First-principles data

| formula | case | functional | remark | result |
|---|---|---|---|---|
| t-Hf0.5Zr0.5O2:Lu (P42/nmc) with 6.25% Lu on the cation sublattice and 1.56% charge-compensating V_O on the O sublattice | in-plane lattice fixed to the polar phase's (111) plane at +2% biaxial strain, most stable orientation of this phase, one Hf15Zr15Lu2O63 special quasirandom structure | r²SCAN | the same calculation in r2SCAN+rVV10 missed its lab check; the tetragonal cell is distorted, and is tetragonal only on average | mean static permittivity (at fixed strain) 42.3; static permittivity normal to the film (at fixed strain, with its fourfold axis at about 55° to the film's normal) 26.3; lowest principal static permittivity (at fixed strain) 20.7; middle principal static permittivity (at fixed strain) 31.9; highest principal static permittivity (at fixed strain) 74.1 |
| Hf0.5Zr0.5O2 with the monoclinic P21/c structure and 6.25% cationic substitution by Ge | in-plane lattice fixed to the polar phase's (111) plane at -1% biaxial strain, most stable orientation of this phase, one Hf15Zr15Ge2O64 special quasirandom structure | LDA | not checked against measurements; the monoclinic phase is strongly distorted | mean static permittivity (at fixed strain) 22.1; static permittivity normal to the film (at fixed strain, with its long axis at about 55° to the film's normal, its twofold axis at about 55° to the film's normal and the normal within its acute angle) 21.1; mean optical permittivity 5.11; lowest principal static permittivity (at fixed strain) 16.3; middle principal static permittivity (at fixed strain) 21.8; highest principal static permittivity (at fixed strain) 28.3 |
| oxygen-deficient Al-doped rutile TiO2 (2 Ti-site Al and 1 O vacancy in 8 f.u.) | most stable configuration found, (101)-oriented film coherently strained on RuO2, P1 symmetry, axes of the ideal rutile cell, monodomain, 0 K, fixed strain | r2SCAN+rVV10 with PBEsol's Born charges and ε∞ | this method missed its lab check; undoped rutile TiO2 comes out much too soft | mean static permittivity 42.6; static permittivity normal to the film 59.3; static permittivity along a 31.1; static permittivity along b 29.6; static permittivity along c 67.0 |
| rutile TiO2 with 2 Al for Ti and 1 O vacancy in 16 formula units | lowest arrangement found, (110) film strained 50% of the way to the lattice of IrO2, space group Cm, the ideal rutile cell's axes a ≤ b, single domain at 0 K and fixed strain | LDA | the same calculation in r2SCAN+rVV10 missed its lab check; the rutile cell can't hold a distortion that may lower it; for one orientation of the dopants; the cell is polar, so this may be a frozen ferroelectric's response; undoped rutile TiO2 comes out much too soft | mean static permittivity 81.0; static permittivity normal to the film 65.5; static permittivity along a 71.0; static permittivity along b 71.0; static permittivity along c 101 |
| polar orthorhombic (Pca21) Hf0.5Zr0.5O2 with Mg on 3.12% of the cation sites and compensating vacancies on 1.56% of the O sites | (001)-oriented film at -1% biaxial strain, single Zr16Hf15MgO63 special quasirandom structure | PBEsol | not checked against measurements | mean static permittivity (at fixed strain) 23.3; static permittivity normal to the film (at fixed strain) 25.0; mean optical permittivity 5.25; static permittivity along the long axis a (at fixed strain) 20.3; static permittivity along b (at fixed strain) 24.7; static permittivity along the polar axis c (at fixed strain) 25.0 |
| t-ZrO2:Sr (P42/nmc) with 6.25% Sr on the cation sublattice and 3.12% charge-compensating V_O on the O sublattice | in-plane lattice fixed to the polar phase's (111) plane at +2% biaxial strain, most stable orientation of this phase, one Zr30Sr2O62 special quasirandom structure | PBEsol | the same calculation in r2SCAN+rVV10 missed its lab check; the tetragonal cell is distorted, and is tetragonal only on average; linear only in small fields; the atoms moved further after the cell was relaxed, which leaves some stress | mean static permittivity (at fixed strain) 39.8; static permittivity normal to the film (at fixed strain, with its fourfold axis at about 55° to the film's normal) 25.4; lowest principal static permittivity (at fixed strain) 23.7; middle principal static permittivity (at fixed strain) 30.7; highest principal static permittivity (at fixed strain) 65.1 |
| t-ZrO2:Ba (P42/nmc) with 6.25% Ba on the cation sublattice and 3.12% charge-compensating V_O on the O sublattice | in-plane lattice fixed to the polar phase's (111) plane at 0% biaxial strain, most stable orientation of this phase, one Zr30Ba2O62 special quasirandom structure | PBEsol | the same calculation in r2SCAN+rVV10 missed its lab check; the tetragonal cell is distorted, and is tetragonal only on average | mean static permittivity (at fixed strain) 38.2; static permittivity normal to the film (at fixed strain, with its fourfold axis at about 55° to the film's normal) 30.4; lowest principal static permittivity (at fixed strain) 27.6; middle principal static permittivity (at fixed strain) 33.9; highest principal static permittivity (at fixed strain) 53.0 |
| monoclinic (P21/c) HfO2 with Mg on 3.12% of the cation sites and compensating vacancies on 1.56% of the O sites | clamped to the polar phase's (111) plane at -3% biaxial strain, in its own lowest orientation, one quasi-random Hf31MgO63 cell | r²SCAN | not checked against measurements; the monoclinic phase is strongly distorted | mean static permittivity (at fixed strain) 19.4; static permittivity normal to the film (at fixed strain, with its long axis at about 55° to the film's normal, its twofold axis at about 55° to the film's normal and the normal within its acute angle) 19.2; mean optical permittivity 4.49; lowest principal static permittivity (at fixed strain) 14.7; middle principal static permittivity (at fixed strain) 19.0; highest principal static permittivity (at fixed strain) 24.4 |
| tetragonal (P42/nmc) ZrO2 with Ba on 6.25% of the cation sites and Mo on 6.25% of the cation sites | stress-free, one quasi-random Zr28Ba2Mo2O64 cell | LDA | the same calculation in r2SCAN+rVV10 missed its lab check | mean static permittivity (at fixed strain) 42.9; lowest principal static permittivity (at fixed strain) 26.2; middle principal static permittivity (at fixed strain) 43.5; highest principal static permittivity (at fixed strain) 59.0 |
| tetragonal (P42/nmc) HfO2 with Ca on 6.25% of the cation sites and Mo on 6.25% of the cation sites | stress-free, one quasi-random Hf28Ca2Mo2O64 cell | r2SCAN+rVV10 | this method missed its lab check; the tetragonal cell is distorted, and is tetragonal only on average; the cell is held, and may deform if free | mean static permittivity (at fixed strain) 30.6; lowest principal static permittivity (at fixed strain) 22.7; middle principal static permittivity (at fixed strain) 30.6; highest principal static permittivity (at fixed strain) 38.6 |
| Si-doped rutile TiO2 (1 Si replacing Ti in 8 formula units) | (110) film at +2% biaxial strain, space group P1, the ideal rutile cell's axes a ≤ b, single domain at 0 K and fixed strain | PBEsol | the same calculation in r2SCAN+rVV10 missed its lab check; functionals disagree on how polar it is; for one orientation of the dopants; the cell is polar, so this may be a frozen ferroelectric's response; undoped rutile TiO2 comes out much too soft | mean static permittivity 210; static permittivity normal to the film 86.0; static permittivity along a 95.3; static permittivity along b 110; static permittivity along c 426 |
| Ruddlesden-Popper phase Sr3Ti2O7 with 4 Ba substituted for Sr in a cell of 2 formula units | lowest arrangement found, stress-free, space group Fmm2, the ideal Ruddlesden-Popper cell's axes a ≤ b, single domain at 0 K and fixed strain | r2SCAN+rVV10 with PBEsol's Born charges and ε∞ | this method missed its lab check; functionals disagree over twofold along one direction; functionals disagree on whether it's polar; the cell is polar, so this may be a frozen ferroelectric's response | mean static permittivity 118; static permittivity along a 164; static permittivity along b 164; static permittivity along c 27.4 |
| tetragonal P42/nmc ZrO2 with Ti substituting 3.12% of the cations | fully relaxed Zr31TiO64 supercell, one special quasi-random structure | PBEsol | the same calculation in r2SCAN+rVV10 missed its lab check | mean static permittivity (at fixed strain) 50.9; lowest principal static permittivity (at fixed strain) 20.1; middle principal static permittivity (at fixed strain) 65.7; highest principal static permittivity (at fixed strain) 67.1 |
| polar orthorhombic HfO2 containing Ce on 12.5% of the cation sites in a planar arrangement, adjacent cation planes normal to the a axis being filled in turn | σ = 0, Hf28Ce4O64 supercell | r²SCAN | - | mean static permittivity (at fixed strain) 24.2; static permittivity along the long axis a (at fixed strain) 21.1; static permittivity along b (at fixed strain) 26.0; static permittivity along the polar axis c (at fixed strain) 25.6 |
| t-Hf0.5Zr0.5O2:Y (P42/nmc) with 6.25% Y on the cation sublattice and 1.56% charge-compensating V_O on the O sublattice | in-plane lattice fixed to the polar phase's (001) plane at +3% biaxial strain, most stable orientation of this phase, one Hf15Zr15Y2O63 special quasirandom structure | r²SCAN | the same calculation in r2SCAN+rVV10 missed its lab check; the tetragonal cell is distorted, and is tetragonal only on average | mean static permittivity (at fixed strain) 30.9; static permittivity normal to the film (at fixed strain, with its fourfold axis in the film's plane) 32.4; lowest principal static permittivity (at fixed strain) 17.6; middle principal static permittivity (at fixed strain) 30.2; highest principal static permittivity (at fixed strain) 44.9 |
| monoclinic (P21/c) HfO2 with Gd on 6.25% of the cation sites and compensating vacancies on 1.56% of the O sites | clamped to the polar phase's (111) plane at -1% biaxial strain, in its own lowest orientation, one quasi-random Hf30Gd2O63 cell | LDA | not checked against measurements; the monoclinic phase is strongly distorted | mean static permittivity (at fixed strain) 23.9; static permittivity normal to the film (at fixed strain, with its long axis at about 55° to the film's normal, its twofold axis at about 55° to the film's normal and the normal within its acute angle) 24.2; mean optical permittivity 4.96; lowest principal static permittivity (at fixed strain) 17.5; middle principal static permittivity (at fixed strain) 22.7; highest principal static permittivity (at fixed strain) 31.4 |